DFT results

transition-state theory on r2SCAN+rVV10 gives dichlorobis(cyclopentadienyl)hafnium adsorbed on a full inhibitor layer of acetylacetone (enol) (bound by Hacac → C5H7O2* + ½ H2; 2.7 per nm²) on bare copper(111) (1.48 nm² cell) (remark: not checked against measurements; the inhibitors move aside, over an unknown barrier; with estimated vibrations) an E_a(molecular desorption, 250 °C) in the Arrhenius rate law of 0.73 eV, a log10 of the pre-exponential factor for molecular desorption in s⁻¹ at 250 °C of 17.6, a common logarithm of k_des in s⁻¹ for the molecularly adsorbed species leaving intact at 150 °C of 9.0, a common logarithm of k_des in s⁻¹ for the molecularly adsorbed species leaving intact at 250 °C of 10.7 and a common logarithm of k_des in s⁻¹ for the molecularly adsorbed species leaving intact at 350 °C of 11.8.